{"compound": "monoclinic As2Cs2Li3Na", "space_group": "Pm, #6", "system": "Sr atom occupying a Na lattice site, 1-in-4 replacement", "method": "mBEEF", "remark": "doubtful: the moment doesn't fit the electron count, so bands are partly filled on this k-mesh", "total magnetic moment per cell [μ_B]": 0.750, "maximum atom-resolved spin moment [μ_B]": 0.043}
{"compound": "rhombohedral Ag3CuF8", "space_group": "R-3m, #166", "system": "Cd atom occupying a Cu lattice site, 1-in-4 replacement", "method": "r²SCAN+rVV10", "total magnetic moment per cell [μ_B]": 3, "maximum atom-resolved spin moment [μ_B]": 1.077}
{"compound": "3R β-CuCNS", "space_group": "R3m", "system": "Ru substituting for Cu, 1 in 8", "method": "MS0", "total magnetic moment per cell [μ_B]": 2.999, "maximum atom-resolved spin moment [μ_B]": 1.967}
{"compound": "lanthanum stannate pyrochlore", "system": "Nb atom occupying a Sn lattice site, 1-in-8 replacement", "method": "r²SCAN", "total magnetic moment per cell [μ_B]": 1, "maximum atom-resolved spin moment [μ_B]": 0.546}
{"compound": "orthorhombic Al2As3Ga3Sb2", "space_group": "Imm2, #44", "system": "neutral As interstitial, periodic cell with 30 atoms", "method": "optB86b-vdW", "remark": "doubtful", "total magnetic moment per cell [μ_B]": 0.293, "maximum atom-resolved spin moment [μ_B]": 0.037}
{"compound": "trigonal MgSeTe2Zn2", "space_group": "P3m1, #156", "system": "neutral H at an interstitial site, periodic cell with 24 atoms", "method": "optB88-vdW", "remark": "doubtful", "total magnetic moment per cell [μ_B]": 0.145, "maximum atom-resolved spin moment [μ_B]": 0.020}
{"compound": "monoclinic barium tungstate", "space_group": "C2/c, #15", "system": "Ge atom occupying a W lattice site, 1-in-4 replacement", "method": "PBEsol", "total magnetic moment per cell [μ_B]": 2, "maximum atom-resolved spin moment [μ_B]": 0.423}
{"compound": "tetragonal Bi2MgO6", "space_group": "P4_2/mnm, #136", "system": "Sc atom occupying a Bi lattice site, 1-in-8 replacement", "method": "r²SCANh", "total magnetic moment per cell [μ_B]": 2, "maximum atom-resolved spin moment [μ_B]": 0.524}